When the reaction (CH3)3CNH* → (CH3)3CN* + H* on Mo/N-terminated β-Mo2N(001) is calculated with RPBE//rev-vdW-DF2 (remark: not checked against measurements), the reaction energy with each species adsorbed separately is -0.23 eV. When a single O-for-N substitution at an inner site of unsupported monolayer MoSi2N4 is calculated with dielectric-dependent range-separated hybrid r2SCAN, the thermodynamically stable charge state with the Fermi level at mid-gap is 1 e, the highest accessible stable charge state q is 1 e and the most negative stable charge state is 0.00 e.